formula  system  functional  remark  segregation energy from the same defect in bulk TiSi2 (negative if bound) [eV]
diffusion of the Si self-interstitial along the (011) twin boundary in C54 TiSi2  conventional cell with a the shortest and c the longest edge  PBEsol  not checked against measurements  -1.41